Cs₂PbCl₂Br₂ (I4/mmm)
functional: rSCAN
theoretical band gap: 2.87 eV

HfCrSi2C4 (P3m1)
functional: r2SCAN
remark: without LO-TO splitting
top optical phonon: 869 cm⁻¹

YCrF₆ (Fm3̄m)
functional: HSE06
theoretical band gap: 5.76 eV

ZrMo2SiC4 (P3m1), +1% biaxial strain in the (10-10) plane
functional: r2SCAN-L
theoretical band gap: 0.00 eV